* γ-MoC [No. 187], Si-for-C substitution, substitution level 1/18: r2SCAN+SOC (remark: doubtful: it includes the strain energy of another functional's geometry) substitution energy E_sub 2.8 eV
* LaVO3 [Pnma], (100) surface, 5.5 Å film: HSE06 (remark: not the ground state) magnetization M 0.4 μ_B/atom
* BaZnSi [No. 194], (112̄0) surface plane, 8.6 Å thick layer: r²SCAN E_vac − E_VBM 3.0 eV
* TlNiO3 [Pnma]: PBEsol (remark: doubtful) heat of formation -0.7 eV atom⁻¹
* Ba₂GeNAs [No. 11], (010) surface plane, 4.2 Å thick layer: PBEsol surface energy per unit area 0.4 J m⁻²
* La₄Ni₄FeRu₃Al₈ [No. 121]: SevenNet-l3i5 (machine-learned potential) bulk modulus K 97 GPa
* Nb₈Au [No. 139]: r²SCAN density of electronic states g(E) within roughly 0.2 eV on either side of the Fermi level 0.839 states/eV per atom
* AmOCl [P4/nmm], (100) surface, 7.9 Å film: PBEsol magnetization M 2.0 μ_B/atom
* BaCuAlSi₂ [No. 119], (100) surface plane, 6.5 Å thick layer: PBEsol work function Φ 3.7 eV
* VMoPt4Si6 [Pm], neutral Pt vacancy (site 1 of 4), 24-atom cell, from the pure elements: MS-PBEl (remark: doubtful: it includes the strain energy of another functional's geometry) defect formation enthalpy ΔHf 2.8 eV
* Ba₃Pd₇In₂ [No. 12]: AM05 (remark: doubtful: it includes the strain energy of another functional's geometry) heat of formation -0.6 eV atom⁻¹
* SrLaAgTe₃ [No. 11]: r²SCAN conduction-band effective mass 0.44 m₀